Simulation summary

SrRhF6 [R-3m], (11-20) surface, 3.6 Å film
functional: PBEsol
surface energy σ: 0.19 J m-2

Co2ZnAl3(110) surface [#123], 8.1 Å thick film
functional: PET-OMat-S (machine-learned potential)
surface energy σ: 1.46 J m-2

TiSi2-type RuAl2(001) surface, 8.8 Å thick film
functional: rSCAN
remark: doubtful: it includes the strain energy of another functional's geometry
surface energy σ: 2.02 J m-2

OsSbTe(001) surface [#14], 9.2 Å thick film
functional: PET-OMat-S (machine-learned potential)
surface energy σ: 0.95 J m-2

Hf2Pt2AlSb(110) surface [#122], 6.6 Å thick film
functional: HSE06
remark: doubtful: it includes the strain energy of another functional's geometry
surface energy σ: 1.95 J m-2

HfTiSi4 [Pmma], (110) surface, 7.6 Å film
functional: r2SCAN
surface energy σ: 1.68 J m-2

La2TaN3O(100) surface [#71], 9.9 Å thick film
functional: MACE-MPA-0 (machine-learned potential)
surface energy σ: 1.08 J m-2

K2IrCl2Br4(110) surface [#12], 11.5 Å thick film
functional: WC
remark: doubtful: it includes the strain energy of another functional's geometry
surface energy σ: 0.06 J m-2

Ta12Cr [R-3m], (10-11) surface, 13.8 Å film
functional: r2SCAN
surface energy σ: 2.60 J m-2

Rb2PdI6(111) surface [#225], 6.4 Å thick film
functional: PBEsol
surface energy σ: 0.07 J m-2

TaW3Mo8(001) surface [#71], 9.4 Å thick film
functional: MS-B86bl
remark: doubtful: it includes the strain energy of another functional's geometry
surface energy σ: 3.56 J m-2

V4AlC2P [P-6m2], (11-20) surface, 7.4 Å film
functional: LDA
remark: doubtful: it includes the strain energy of another functional's geometry
surface energy σ: 3.18 J m-2